Calculations on Mg2Ge2As3P (C2, No. 5) with r²SCAN yield a theoretical density of 3.89 g/cc, a decomposition energy ΔEd (compound minus competing phases) of 12 meV/atom and a cohesive energy (E_coh) of 3.26 eV/atom. With r²SCAN, we obtain for CaMg2N2 (P-3m1, No. 164) a theoretical density of 2.97 g/cc, a decomposition energy ΔEd (compound minus competing phases) of -48 meV/atom and a cohesive energy (E_coh) of 4.00 eV/atom. With r²SCAN, we obtain for CuMgO2 (Cmme, No. 67) a theoretical density of 5.28 g/cc, a decomposition energy ΔEd (compound minus competing phases) of 38 meV/atom and a cohesive energy (E_coh) of 4.66 eV/atom. With r²SCAN, we obtain for Pt5Zn2Si (Pbam, No. 55) a theoretical density of 16.40 g/cc, a decomposition energy ΔEd (compound minus competing phases) of 15 meV/atom, a cohesive energy (E_coh) of 5.11 eV/atom and a DOS at the Fermi level of 0.19 per eV per atom. Calculations on Pb27Ti2RuO33 (P1, No. 1) with r2SCAN+rVV10 yield a theoretical density of 9.13 g/cc, a decomposition energy ΔEd (compound minus competing phases) of 63 meV/atom and a cohesive energy (E_coh) of 4.50 eV/atom. Calculations on Zn2In2O5 (R3m, No. 160) with r²SCAN yield a theoretical density of 6.30 g/cc, a decomposition energy ΔEd (compound minus competing phases) of 94 meV/atom and a cohesive energy (E_coh) of 4.10 eV/atom. With r2SCAN+rVV10, we obtain for Sb2Si3O9 (P63/m) a theoretical density of 4.18 g/cc, a decomposition energy ΔEd (compound minus competing phases) of -4 meV/atom and a cohesive energy (E_coh) of 5.75 eV/atom. With r2SCAN+rVV10, we obtain for Mn13Ge2 (P-1) a theoretical density of 6.63 g/cc, a decomposition energy ΔEd (compound minus competing phases) of 53 meV/atom, a cohesive energy (E_coh) of 3.59 eV/atom and a DOS at the Fermi level of 0.70 per eV per atom. With r2SCAN+rVV10, we obtain for CuHg24Cd7Se32 (Cm, No. 8) a theoretical density of 7.45 g/cc, a decomposition energy ΔEd (compound minus competing phases) of 31 meV/atom, a cohesive energy (E_coh) of 2.16 eV/atom and a DOS at the Fermi level of 0.19 per eV per atom. As measured, NbSe2 (P-6m2) has a density of 6.28 g/cm³ (layered hexagonal). Calculations on 4Ha-NbSe2 with r2SCAN+rVV10 yield a theoretical density of 6.20 g/cc, a decomposition energy ΔEd (compound minus competing phases) of -47 meV/atom, a cohesive energy (E_coh) of 5.07 eV/atom and a DOS at the Fermi level of 0.34 per eV per atom. As measured, ScP3O9 (I-43d) has a density of 2.53 g/cm³ (calculated from X-ray cell). Calculations on ScP3O9 (Cc, No. 9) with r²SCAN yield a theoretical density of 2.70 g/cc, a decomposition energy ΔEd (compound minus competing phases) of 8 meV/atom and a cohesive energy (E_coh) of 5.74 eV/atom. Calculations on Nd4Ni3Ga (Pmm2, No. 25) with r²SCAN yield a theoretical density of 7.47 g/cc, a decomposition energy ΔEd (compound minus competing phases) of 22 meV/atom and a DOS at the Fermi level of 0.68 per eV per atom. With r²SCAN, we obtain for Sc3CO2 (C2/m, No. 12) a theoretical density of 4.28 g/cc, a decomposition energy ΔEd (compound minus competing phases) of -45 meV/atom, a cohesive energy (E_coh) of 6.79 eV/atom and a DOS at the Fermi level of 0.22 per eV per atom. Calculations on BaNbMo2Te3 (P21/m, No. 11) with r²SCAN yield a theoretical density of 7.02 g/cc, a decomposition energy ΔEd (compound minus competing phases) of -14 meV/atom, a cohesive energy (E_coh) of 4.66 eV/atom and a DOS at the Fermi level of 0.16 per eV per atom. Calculations on Ruddlesden-Popper Sr2ZrO4 (I4/mmm, No. 139) with r2SCAN+rVV10 yield a theoretical density of 5.11 g/cc, a decomposition energy ΔEd (compound minus competing phases) of 39 meV/atom and a cohesive energy (E_coh) of 6.46 eV/atom. With r²SCAN, we obtain for MnIr3Al4 (Pmmm, No. 47) a theoretical density of 11.40 g/cc, a decomposition energy ΔEd (compound minus competing phases) of 59 meV/atom, a cohesive energy (E_coh) of 5.71 eV/atom and a DOS at the Fermi level of 0.32 per eV per atom. With r2SCAN+rVV10, we obtain for La3Nb8O24 (C2/m, No. 12) a theoretical density of 5.25 g/cc, a decomposition energy ΔEd (compound minus competing phases) of 22 meV/atom, a cohesive energy (E_coh) of 7.05 eV/atom and a DOS at the Fermi level of 0.08 per eV per atom. Calculations on Zr2Ge (I4/mcm, No. 140) with LDA yield a theoretical density of 7.45 g/cc, a decomposition energy ΔEd (compound minus competing phases) of -22 meV/atom and a DOS at the Fermi level of 0.51 per eV per atom. Calculations on Mg2Pd2Ga (Immm, No. 71) with r²SCAN yield a theoretical density of 6.35 g/cc, a decomposition energy ΔEd (compound minus competing phases) of 29 meV/atom, a cohesive energy (E_coh) of 3.51 eV/atom and a DOS at the Fermi level of 0.35 per eV per atom. Calculations on SnIr2O6 (C2/m, No. 12) with r2SCAN+rVV10 yield a theoretical density of 10.11 g/cc, a decomposition energy ΔEd (compound minus competing phases) of 161 meV/atom and a cohesive energy (E_coh) of 5.12 eV/atom. With r²SCAN, we obtain for Lu6WO12 (R-3, No. 148) a theoretical density of 9.67 g/cc, a decomposition energy ΔEd (compound minus competing phases) of -9 meV/atom and a cohesive energy (E_coh) of 7.13 eV/atom. With r²SCAN, we obtain for Mg32Nb15SbO72 (P3, No. 143) a theoretical density of 4.43 g/cc, a decomposition energy ΔEd (compound minus competing phases) of 0 meV/atom and a cohesive energy (E_coh) of 5.95 eV/atom. With r2SCAN+rVV10, we obtain for Sc3MgAl (Cmcm, No. 63) a theoretical density of 2.85 g/cc, a decomposition energy ΔEd (compound minus competing phases) of 17 meV/atom, a cohesive energy (E_coh) of 3.87 eV/atom and a DOS at the Fermi level of 0.68 per eV per atom. With r²SCAN, we obtain for Ba6Al2O8(O2) (I4/m, No. 87) a theoretical density of 5.46 g/cc, a decomposition energy ΔEd (compound minus competing phases) of 54 meV/atom and a cohesive energy (E_coh) of 5.50 eV/atom.